DFT results

Calculations on a Zn atom (bonded to 4 O; 3.36 Å from the defect) at an O vacancy (charge 0; the missing O was bonded to 1 Ga and 2 Zn; nearest metals Zn at 1.6 Å, Zn at 1.6 Å, Ga at 1.6 Å, Zn at 3.3 Å and Zn at 3.4 Å) in amorphous Ga-Zn oxide (Ga:Zn = 1:2) with LAK on r²SCAN geometries (remark: such values missed their lab check; a learned potential made the glass) yield a QCC C_Q for Zn-67 of 12.8 MHz.
Calculations on a Zn atom (bonded to 5 O at 1.94 to 2.23 Å) in amorphous In-Ga-Zn oxide (In:Ga:Zn = 1:4:1) (defect-free, quenched sample 6) with HSE06 on r²SCAN geometries (remark: such values missed their lab check; a learned potential made the glass) yield a QCC C_Q for Zn-67 of 13.5 MHz.